First-principles data

Within rev-vdW-DF2, SiH₃SiH₂ on CoSi₂(111), Si-terminated, precovered with iPr-amd (1.3 nm⁻²) (1.49 nm² cell, iPr-amd: N,N'-diisopropylacetamidinate) (remark: this method missed its lab check on clean surfaces; a bond is so stretched that an adsorbate may be little more than its pieces; the clean surface was searched harder than the layer; the clean surface's cell may differ in width) is found to have a change in adsorbate binding energy from the clean surface (positive = weakened, negative = strengthened) of 0.53 eV. Within r2SCAN+rVV10//rev-vdW-DF2, the RuH₂(PF₃)₄ adsorbate on the aluminum-terminated (100) face of RuAl already covered by 14.9 additional aluminum atoms per square nanometer (1.61 nm² cell) (remark: the same calculation in rev-vdW-DF2 missed its lab check on clean surfaces; an adsorbed state may be short-lived; the layer is metastable) is found to have a change in adsorbate binding energy from the clean surface (positive = weakened, negative = strengthened) of 0.04 eV. HF on F/Rh(111) at an F precoverage of 9.9 atoms/nm² (1.01 nm² cell) was studied in RPBE//rev-vdW-DF2 (remark: the same calculation in rev-vdW-DF2 missed its lab check on clean surfaces; an adsorbed state may be short-lived; it binds differently on the clean surface), where its change in adsorbate binding energy from the clean surface (positive = weakened, negative = strengthened) equals -0.17 eV. atomic O adsorbed on Ru(10-15) precovered with 1.2 dmpd per nm² (1.69 nm² cell, dmpd: 2,4-dimethylpentadienyl) was studied in r2SCAN+rVV10//rev-vdW-DF2 (remark: the same calculation in rev-vdW-DF2 missed its lab check on clean surfaces; the clean surface's cell may differ in width), where its change in adsorbate binding energy from the clean surface (positive = weakened, negative = strengthened) equals 0.00 eV. Within rev-vdW-DF2, RhCl₃ on Si-terminated MnP-type RhSi(011) (cell axes b < a < c) pre-covered with 8.2 I/nm² (1.58 nm² cell) (remark: this method missed its lab check on clean surfaces; the layer rearranges into a higher form than its reference, and a lower one may exist; an adsorbed state may be short-lived; it may split as it lands) is found to have a change in adsorbate binding energy from the clean surface (positive = weakened, negative = strengthened) of 2.01 eV. Within rev-vdW-DF2, the SiH₃SiH₂SiH₂ adsorbate on the silicon-terminated (10-12) face of NbSi₂ already covered by 13.7 additional silicon atoms per square nanometer (1.53 nm² cell) (remark: this method missed its lab check on clean surfaces; an adsorbed state may be short-lived; the layer has a lower arrangement that the search missed) is found to have a change in adsorbate binding energy from the clean surface (positive = weakened, negative = strengthened) of 0.80 eV. Within r2SCAN+rVV10//rev-vdW-DF2, aluminum adatom on aluminum-precovered molybdenum (110) (14.3 × 10¹⁴ preadsorbed atoms/cm²) (1.75 nm² cell) (remark: the same calculation in rev-vdW-DF2 missed its lab check on clean surfaces; the clean surface's cell may differ in width) is found to have a change in adsorbate binding energy from the clean surface (positive = weakened, negative = strengthened) of 0.40 eV. Within r2SCAN+rVV10//rev-vdW-DF2, MoO₂Cl₂* on Mo₃Si(110) (Si-terminated) with 14.8 H per nm² pre-adsorbed (1.35 nm² cell) (remark: the same calculation in rev-vdW-DF2 missed its lab check on clean surfaces; the layer rearranges into a higher form than its reference, and a lower one may exist; an adsorbed state may be short-lived; it may split as it lands) is found to have a change in adsorbate binding energy from the clean surface (positive = weakened, negative = strengthened) of 0.24 eV. Within RPBE//rev-vdW-DF2, NH₂ adsorbate on Ir(211) predosed with 1.6 hfac per square nanometre (1.82 nm² cell, hfac: hexafluoroacetylacetonate) (remark: the same calculation in rev-vdW-DF2 missed its lab check on clean surfaces; the clean surface's cell may differ in width) is found to have a change in adsorbate binding energy from the clean surface (positive = weakened, negative = strengthened) of -0.05 eV. Within r2SCAN+rVV10//rev-vdW-DF2, NiCp2 adsorbed on Ni/Si-terminated NiSi(111) precovered with 7.8 Ni per nm² (1.54 nm² cell) (remark: the same calculation in rev-vdW-DF2 missed its lab check on clean surfaces; an adsorbate's ring lies on the surface, and has nearly left its metal; it binds differently on the clean surface) is found to have a change in adsorbate binding energy from the clean surface (positive = weakened, negative = strengthened) of -1.60 eV. Within rev-vdW-DF2, CH₃ adsorbed at Co/Si-terminated CoSi(100) with 0.6 nm⁻² of pre-adsorbed iPr-dad (1.56 nm² cell, iPr-dad: 1,4-diisopropyl-1,4-diazabutadiene) (remark: this method missed its lab check on clean surfaces; the clean surface's cell may differ in width) is found to have a change in adsorbate binding energy from the clean surface (positive = weakened, negative = strengthened) of -0.02 eV. SiH₃Cl* on NiSi₂(111) (Si-terminated) with 15.6 Ni per nm² pre-adsorbed (1.15 nm² cell) was studied in r2SCAN+rVV10//rev-vdW-DF2 (remark: the same calculation in rev-vdW-DF2 missed its lab check on clean surfaces; it binds differently on the clean surface), where its change in adsorbate binding energy from the clean surface (positive = weakened, negative = strengthened) equals -1.88 eV.